Calculated properties

formula; space group; system; functional; remark; result
ordered Mg0.5Zn0.5O; R-3m; ε_biax = -0.5% in the (0001) plane; DFT (LDA); -; "strain energy Es 0.636 meV atom⁻¹; average in-plane normal stress (+ tensile, − compressive) -1.968 GPa"
ordered Hf0.5Zr0.5O2; Pmmn; ε_biax = -0.8% in the (001) plane; MACE-MPA-0 (machine-learned potential); -; "strain energy Es 2.504 meV atom⁻¹; average in-plane normal stress (+ tensile, − compressive) -4.398 GPa"
C15 Fe2Zr; Fd-3m; -0.75% axial strain in the [110] direction; EAM (force field); -; "strain energy Es 0.654 meV atom⁻¹; longitudinal stress in uniaxial tension (+) or compression (−) -2.044 GPa"
AlScLu2O6; R-3; under +0.75% shear between [1-100] and [0001]; PET-OMAD-S (machine-learned potential); -; "strain energy Es 0.087 meV atom⁻¹; stress in shear 0.377 GPa"
AgCrSeTe; R3m; +3% biaxial strain in the (0001) plane; DFT (LDA); doubtful: it includes the strain energy of another functional's geometry; strain energy Es 20.47 meV atom⁻¹
Sn5Ge3; P-43m; +2.4% biaxial strain in the (001) plane, other dimensions held; MACE-MPA-0 (machine-learned potential); -; "strain energy Es 8.522 meV atom⁻¹; average in-plane normal stress (+ tensile, − compressive) 1.737 GPa"
ordered NbAs0.5P0.5; Pc; under uniaxial strain of -1.5% in the [100] direction, other dimensions fixed; DFT-r2SCAN; -; "strain energy Es 5.228 meV atom⁻¹; longitudinal stress in uniaxial tension (+) or compression (−) -6.498 GPa"
CSi7; Amm2; (100) biaxial strain, ε∥ = +2.4%, ε⊥ = 0; MACE-MPA-0 (machine-learned potential); -; "strain energy Es 11.97 meV atom⁻¹; average in-plane normal stress (+ tensile, − compressive) 4.273 GPa"